| formula | system | theory | remark | log rate (base 10, s⁻¹ per free site) with the gas at 1 Torr as the initial state, at 100 °C | log rate (base 10, s⁻¹ per free site) with the gas at 1 Torr as the initial state, at 200 °C | log rate (base 10, s⁻¹ per free site) with the gas at 1 Torr as the initial state, at 300 °C | log rate (base 10, s⁻¹ per free site) with the gas at 1 Torr as the initial state, at 400 °C |
|---|---|---|---|---|---|---|---|
| silanol-terminated SiO2(101) in the α-cristobalite structure, αOH = 4.9 OH/nm² (single silanols only) | reaction O-Sb(OEt)2* + H → O-Sb(OEt)* + EtOH (ligand's removal by a hydrogen atom; following O-H* + Sb(OEt)3 → O-Sb(OEt)2* + EtOH; the grafted Sb is bonded to one O of the surface), cell cross-section 1.63 nm² parallel to the surface | transition-state theory on r2SCAN+rVV10 | not checked against measurements; a lower path may exist | -0.7 | 0.5 | 1.2 | 1.7 |